{"compound": "β-Si3N4", "space_group": "P63/m, #176", "system": "Mg_{Si}–O_{N} pair, charge -1, on the N site with 3 Si at 1.73 Å, atom: Mg with 3 N at 1.93 Å and 1 O at 1.98 Å, part of the defect", "method": "PBEsol ΔSCF on r²SCAN geometries", "remark": "such values missed their lab check, which had only other elements; the frozen core may make Mg's shifts 10 to 20% too large", "Mg 2p core-level shift with respect to Mg_Si in the -2 charge state [eV]": 1.22}
{"compound": "wurtzite GaN", "space_group": "P63mc", "system": "Mg on Ga's site next to a vacancy of N, charge 0, atom: Mg with 3 N at 2.00 Å, part of the defect", "method": "HSE06 ΔSCF on r²SCAN geometries", "remark": "such values missed their lab check, which had only other elements; the frozen core may make Mg's shifts 10 to 20% too large", "Mg 2p core-level shift with respect to Mg_Ga in the -1 charge state [eV]": 1.11}
{"compound": "AlN", "system": "Mg_{Al}–O_{N} pair, charge 0, atom: Mg with 3 N at 2.00 to 2.03 Å and 1 O at 2.08 Å, part of the defect", "method": "r²SCAN ΔSCF", "remark": "such values missed their lab check, which had only other elements; the frozen core may make Mg's shifts 10 to 20% too large", "Mg 2p core-level shift with respect to Mg_Al in the -1 charge state [eV]": 1.19, "initial-state Mg 2p binding-energy shift with respect to the Mg_Al defect with charge -1 [eV]": 1.10, "final-state contribution to the Mg 2p core-level shift relative to Mg on the Al site in charge state -1 [eV]": 0.09}
{"compound": "anatase (TiO2)", "system": "Mg_{Ti}–H_{i} pair, charge -1, atom: Mg with 6 O at 1.99 to 2.13 Å, part of the defect", "method": "HSE06 ΔSCF on r²SCAN geometries", "remark": "such values missed their lab check, which had only other elements; the frozen core may make Mg's shifts 10 to 20% too large", "Mg 2p core-level shift with respect to Mg_Ti in the -2 charge state [eV]": 0.25}
{"compound": "α-quartz SiO2", "system": "Mg_{Si}–H_{i} pair, charge -1, atom: Mg with 4 O at 1.84 to 2.07 Å, part of the defect", "method": "r²SCAN ΔSCF", "remark": "such values missed their lab check, which had only other elements; the frozen core may make Mg's shifts 10 to 20% too large", "Mg 2p core-level shift with respect to Mg_Si in the -2 charge state [eV]": 1.82, "initial-state Mg 2p binding-energy shift with respect to the Mg_Si defect with charge -2 [eV]": 1.78, "final-state contribution to the Mg 2p core-level shift relative to Mg on the Si site in charge state -2 [eV]": 0.04}
{"compound": "ZnO", "system": "Mg_{Zn}–V_{Zn} pair, charge -2, atom: Mg with 4 O at 1.88 to 2.00 Å, part of the defect", "method": "r²SCAN ΔSCF", "remark": "such values missed their lab check, which had only other elements; the frozen core may make Mg's shifts 10 to 20% too large", "Mg 2p core-level shift with respect to Mg_Zn in the 0 charge state [eV]": -1.01, "initial-state Mg 2p binding-energy shift with respect to the Mg_Zn defect with charge 0 [eV]": -1.00, "final-state contribution to the Mg 2p core-level shift relative to Mg on the Zn site in charge state 0 [eV]": -0.01}
{"compound": "MgO", "system": "V_{Mg}–V_{O} pair, charge 0, atom: Mg with 6 O at 1.98 to 2.12 Å, 4.2 Å from the defect", "method": "PBEsol ΔSCF on r²SCAN geometries", "remark": "such values missed their lab check, which had only other elements; the frozen core may make Mg's shifts 10 to 20% too large", "Mg 2p core-level binding energy shift from the defect-free crystal [eV]": -0.43}
{"compound": "HfZrO4", "space_group": "Pc, #7", "system": "Mg_{Hf}–H_{i} pair, polar orthorhombic phase, Hf and Zr in alternate (001) planes, charge -1, atom: Mg with 7 O at 2.06 to 2.43 Å, part of the defect", "method": "PBEsol ΔSCF on r²SCAN geometries", "remark": "such values missed their lab check, which had only other elements; the frozen core may make Mg's shifts 10 to 20% too large", "Mg 2p core-level shift with respect to Mg_Hf in the -2 charge state [eV]": 0.18}
{"compound": "InGaZnO4", "space_group": "P2/m, #10", "system": "Al_{Ga}–Mg_{Zn} pair, Ga and Zn ordered in rows, charge 0, atom: Mg with 5 O at 1.97 to 2.20 Å, part of the defect", "method": "r²SCAN ΔSCF", "remark": "such values missed their lab check, which had only other elements; the frozen core may make Mg's shifts 10 to 20% too large", "Mg 2p core-level shift with respect to Mg_Zn in the 0 charge state [eV]": 0.03, "initial-state Mg 2p binding-energy shift with respect to the Mg_Zn defect with charge 0 [eV]": 0.02, "final-state contribution to the Mg 2p core-level shift relative to Mg on the Zn site in charge state 0 [eV]": 0.01}
{"compound": "m-HfO2", "system": "F_{O}–Mg_{Hf} pair, charge -1, on the O site with 3 Hf at 2.04 to 2.14 Å, atom: Mg with 6 O at 2.01 to 2.48 Å and 1 F at 2.19 Å, part of the defect", "method": "r²SCAN ΔSCF", "remark": "such values missed their lab check, which had only other elements; the frozen core may make Mg's shifts 10 to 20% too large", "Mg 2p core-level shift with respect to Mg_Hf in the -2 charge state [eV]": 0.49, "initial-state Mg 2p binding-energy shift with respect to the Mg_Hf defect with charge -2 [eV]": 0.44, "final-state contribution to the Mg 2p core-level shift relative to Mg on the Hf site in charge state -2 [eV]": 0.05}
{"compound": "α-Al2O3", "system": "C_{Al}–Mg_{Al} pair, charge 0, atom: Mg with 6 O at 1.93 to 2.09 Å, part of the defect", "method": "r²SCAN ΔSCF", "remark": "such values missed their lab check, which had only other elements; the frozen core may make Mg's shifts 10 to 20% too large", "Mg 2p core-level shift with respect to Mg_Al in the -1 charge state [eV]": 0.84, "initial-state Mg 2p binding-energy shift with respect to the Mg_Al defect with charge -1 [eV]": 0.83, "final-state contribution to the Mg 2p core-level shift relative to Mg on the Al site in charge state -1 [eV]": 0.01}
{"compound": "4H-SiC", "system": "Mg_{Si}–C_{i} pair, 4H polytype, charge 0, on the Si site with 4 C at 1.88 to 1.89 Å and the C site with 4 Si at 1.88 to 1.90 Å, atom: Mg with 5 C at 2.03 to 2.26 Å, part of the defect", "method": "PBEsol ΔSCF on r²SCAN geometries", "remark": "such values missed their lab check, which had only other elements; the frozen core may make Mg's shifts 10 to 20% too large", "Mg 2p core-level shift with respect to Mg_Si in the -2 charge state [eV]": 1.33}